Simulation summary

HSE predicts that K₂InH₅ (space group P4/mmm, #123) has a lowest optical-branch frequency at the BZ center (negative for an imaginary mode) of 68.24 cm-1.
r²SCAN predicts that LaAl₂LuO₆ (space group P3m1, #156) has a lowest optical-branch frequency at the BZ center (negative for an imaginary mode) of 46.91 cm-1, a relative permittivity ε_r (electronic contribution, averaged over directions) of 3.877, a long-wavelength refractive index n_∞ averaged over polarisation directions of 1.969 and a birefringence Δn (n_e − n_o) of -0.114.
GGA-PBEsol predicts that CaCd₂ZnS₄ (space group R3m, #160) has a lowest optical-branch frequency at the BZ center (negative for an imaginary mode) of 20.89 cm-1, a relative permittivity ε_r (electronic contribution, averaged over directions) of 5.628 and a long-wavelength refractive index n_∞ averaged over polarisation directions of 2.372.
GGA-PBEsol gives Nb₃Rh (space group Fm-3m, #225) a lowest optical-branch frequency at the BZ center (negative for an imaginary mode) of 172.7 cm-1.